Simulation summary

According to r²SCAN+rVV10, an MFM capacitor at V = 0 (film: Pca21 ZrO2 (001), both electrodes: Mo (110)) (8 cation planes thick, bcc Mo strained to fit the film, abrupt single-domain model, polarization counted from cubic fluorite, with 1/2 O removed and 1/2 F added for each outermost cation at its top interface, polarized away from the top interface) (remark: not checked against measurements) has a Δ(E_CBM − EF) at the top interface relative to the stoichiometric termination of -0.02 eV.